| Crystal | Space group | Functional | Energy of mixing from CdZnSiO4 and MgZnSiO4 in the I212121 structure [meV/atom] |
|---|---|---|---|
| MgCdZn2Si2O8 | C2 | DFT-PBEsol | 11.32 |